Calculated properties

optB86b-vdW gives GaNiCr4S8 (No. 216) an electronic density of states near the Fermi level (within about 0.4 eV) of 0.440 states/eV per atom, a spin polarisation of the electronic states near the Fermi level of 58.47 % and a largest local magnetic moment (spin contribution) of 2.743 μB. r²SCAN predicts that Al8AgNi6Co (No. 65) has an electronic density of states near the Fermi level (within about 0.4 eV) of 0.378 states/eV per atom, a spin polarisation of the electronic states near the Fermi level of -3.54 % and a largest local magnetic moment (spin contribution) of 1.015 μB. HISS predicts that Pt2NiZn (I4/mmm) (no spin) has an electronic density of states near the Fermi level (within about 0.4 eV) of 0.785 states/eV per atom. r²SCAN predicts that Y2MgCaO8 (No. 8) has an electronic density of states near the Fermi level (within about 0.4 eV) of 0.785 states/eV per atom. PBEsol predicts that NiPd2CoSi4 (No. 6) (biaxially strained by -3% in the (001) plane, cell otherwise fixed) has an electronic density of states near the Fermi level (within about 0.4 eV) of 0.265 states/eV per atom, a strain-induced change in total energy of 34.73 meV/atom and an average in-plane stress (tensile positive) of -15.15 GPa. r²SCAN gives PuCo2Si2 (Fmmm) (+1.5% uniaxial strain along [100]) an electronic density of states near the Fermi level (within about 0.4 eV) of 0.755 states/eV per atom, a spin polarisation of the electronic states near the Fermi level of -3.72 % and a largest local magnetic moment (spin contribution) of 4.915 μB. PBEsol gives Co2GdGe2 (No. 139) (+4.5% shear deformation between [001] and [100]) an electronic density of states near the Fermi level (within about 0.4 eV) of 0.732 states/eV per atom, a strain-induced change in total energy of 8.974 meV/atom and a shear stress σs of 4.166 GPa. r²SCAN gives PtIrRu4W2 (No. 5) (Amm2 ordered phase) an electronic density of states near the Fermi level (within about 0.4 eV) of 0.504 states/eV per atom. WC gives Al8Cu3Ru (No. 21) an electronic density of states near the Fermi level (within about 0.4 eV) of 0.403 states/eV per atom. optB86b-vdW predicts that Co7Cu5 (No. 156) has an electronic density of states near the Fermi level (within about 0.4 eV) of 0.886 states/eV per atom, a spin polarisation of the electronic states near the Fermi level of -53.32 % and a largest local magnetic moment (spin contribution) of 1.591 μB. LDA gives Mn3B (Pnma) (remark: doubtful) an electronic density of states near the Fermi level (within about 0.4 eV) of 1.301 states/eV per atom, a spin polarisation of the electronic states near the Fermi level of 6.04 % and a largest local magnetic moment (spin contribution) of 2.550 μB. rev-vdW-DF2 predicts that ZrNbSn2Se8 (Pm) has an electronic density of states near the Fermi level (within about 0.4 eV) of 0.324 states/eV per atom. revTPSS gives PdPtSe4 (Pca21) an electronic density of states near the Fermi level (within about 0.4 eV) of 0.619 states/eV per atom. LDA predicts that Ni3P (No. 82) (ε_[001] = +1.2%, uniaxial) has an electronic density of states near the Fermi level (within about 0.4 eV) of 0.654 states/eV per atom. LDA predicts that NbS2 (P-6m2) has an electronic density of states near the Fermi level (within about 0.4 eV) of 0.720 states/eV per atom. rVV10 gives W3VSe7Te (No. 156) an electronic density of states near the Fermi level (within about 0.4 eV) of 0.182 states/eV per atom, a spin polarisation of the electronic states near the Fermi level of -14.71 %, a Hill-averaged shear modulus GH of 29.32 GPa, an E_Hill of 73.07 GPa, an elastic modulus C11 of 153.7 GPa and an elastic modulus C12 of 38.60 GPa.